DFT results

The initial uptake of dicarbonyl(cyclopentadienyl)(ethyl)ruthenium with no inhibitor on bare Ru(0001) versus methylated amorphous SiO2 (a model of SiOCH), with 2.8 Si-CH3 and 1.4 OH per nm² (precursor at 10 Pa) was studied in transition-state theory on r²SCAN+rVV10 (no better than guessing on published processes) (remark: this method missed its lab check on sticking probabilities; first steps on ideal surfaces, not a film's selectivity; one patch of a glass that a learned potential made; the slab may have a lower form; this approach missed its lab check on selectivity; uptake on Ru(0001) may be too high), where its log10 of the uptake rate on Ru(0001) over that on SiOCH (150 °C) equals 15.0, its log10 of the uptake rate on Ru(0001) over that on SiOCH (250 °C) equals 12.3 and its log10 of the uptake rate on Ru(0001) over that on SiOCH (350 °C) equals 10.4.